Ga3AsSb2 in I-4m2, +1.2% [001] uniaxial strain by PBEsol -> lowest optical phonon at the zone centre (negative if imaginary) 50.24 cm⁻¹